DFT results

N on O's site in amorphous InGaZnO4 (cooled at 270 K/ps), at an O site originally bonded to Ga at 1.82 Å, In at 2.13 Å, In at 2.18 Å by DD-PBE0 (remark: a learned potential made the glass; not checked against measurements, and a related check on crystals missed; a single hole may be bound too weakly; one site in one model) → effective correlation energy U 0.61 eV
C_i near the SiO2/4H-SiC interface on the polar c-plane faces, 0.9 Å into the amorphous SiO2 from interface 1, the Si face, (0001), of 4H-SiC against SiO2, bonded to 1 C + 1 O + 1 Si at charge +2, bonded to 1 C + 2 Si at charge -2 by TASK (remark: one site in one model; the defect moves or rebonds away from this site; the same calculation in HSE06 missed its lab check) → effective correlation energy U (charge +1) 1.34 eV, effective correlation energy U (charge 0) 1.12 eV, effective correlation energy U (charge -1) 0.68 eV
self-trapped holes (a peroxide at charge +2) in amorphous In2O3, on atoms within a few Å of an O site at the top of the valence band, originally bonded to In at 2.05 Å, In at 2.07 Å, In at 2.08 Å by HSE06 (relaxed in HSE06) (remark: a learned potential made the glass; not checked against measurements, and a related check on crystals missed; one site in one model; includes a lasting rearrangement of the glass) → effective correlation energy U -0.53 eV
substitutional N at the O site in a-InGaZnO with In:Ga:Zn = 10:1:1, threefold O site in the pristine host, with Ga at 1.83 Å, Zn at 1.94 Å and In at 2.13 Å by HSE (remark: a learned potential made the glass; not checked against measurements, and a related check on crystals missed; a single hole may be bound too weakly; one site in one model; may include the glass's own relaxation) → effective correlation energy U 0.57 eV